VScSi2 (space group Pmc2_1)
functional: DFT (LDA)
density of states within about 0.2 eV of the Fermi level: 0.352 states/eV per atom

(11-20) Ti2C surface (space group R-3m), t_film = 6.2 Å
functional: DFT-PBE
surface energy: 2.90 J/m2

(11-20) ordered Hg0.5Zn0.5Te surface (space group P3m1), t_film = 4.4 Å
functional: RPBE+D3(BJ)
ionization potential: 5.32 eV

(110) NiPdGe2 surface (space group Pmm2), t_film = 9.7 Å
functional: DFT-PBE
surface energy: 0.63 J/m2

zinc-blende GaSb (space group F-43m), (110) surface, 8.6 Å film
functional: PBE+D3(BJ)
ionization potential: 4.51 eV
measured: ionisation energy = 4.76 eV (single crystal, (110) face, photoelectric threshold)

GeSi3O8 (space group Cmmm), neutral O vacancy (site 2 of 3), 24-atom cell
functional: optB86b-vdW
calculated widest gap near the Fermi level: 2.904 eV
calculated gap between filled and empty levels: 2.904 eV

(11-20) ZnCu surface (space group R-3m), t_film = 7.9 Å
functional: MACE-MPA-0 (machine-learned potential)
surface energy: 1.13 J/m2

HfSSe (space group P-3m1), 2D form, 2L
functional: DFT-PBEsol
ionization potential: 5.86 eV

PtNiSi2 (space group Pm)
functional: DFT (r2SCAN)
density of states within about 0.4 eV of the Fermi level: 0.262 states/eV per atom

GeSi5 (space group C2/m)
functional: DFT-PBEsol
lattice constant a: 20.09 Å
lattice constant b: 3.870 Å
lattice constant c: 6.698 Å
density: 2.882 g/cm³
mean distance to the nearest neighbour: 2.357 Å
β of the conventional cell: 109.5 °

IrTiSi2 (space group P2_1/m)
functional: r2SCAN+rVV10
remark: doubtful: it includes the strain energy of another functional's geometry
formation energy: -0.64 eV/atom

Cu3RhCo2Al6 (space group Cmmm)
functional: WC
density of states within about 0.4 eV of the Fermi level: 0.463 states/eV per atom

TaWMoN3 (space group R3), neutral Mo vacancy, 24-atom cell, from the pure elements
functional: MACE-MPA-0 (machine-learned potential)
formation energy: 0.21 eV

Ga2SeS (space group P-6m2), Si substituting for Ga (next to 1 Ga and 3 S), 1 in 16
functional: PBE+D3
remark: doubtful
net spin moment of the cell: 0.086 μB
largest spin moment on one atom: 0.023 μB

Ga6Te2SSe3, 2D form
functional: DFT-PBE
remark: doubtful
electron affinity: 3.84 eV

(11-20) GaIn2PAs2 surface (space group P3m1), t_film = 8.4 Å
functional: DFT (r2SCAN)
calculated smallest direct gap: 1.372 eV